Simulation summary

The Y_Ge defect in rutile germanium dioxide (charge 0, spin 1/2, about Cs symmetry, nucleus: Ge with 6 O at 1.83 to 1.96 Å, 1.96 Å from the atom with the most spin) was studied in r2SCAN on HSE06 geometries, where its nuclear quadrupole coupling constant CQ of ⁷³Ge equals 13.8 MHz and its local spin population from Voronoi analysis equals -0.007 electrons. Ge_Al–Si_Al in aluminum nitride (charge -1, spin 1/2, about Cs symmetry, nucleus: Ge with 2 N at 2.03 Å, part of the defect and with the most spin) was studied in PBEsol on HSE06 geometries (remark: this charge is never the stable one), where its nuclear quadrupole coupling constant CQ of ⁷³Ge equals 52.4 MHz and its local spin population from Voronoi analysis equals 0.401 electrons.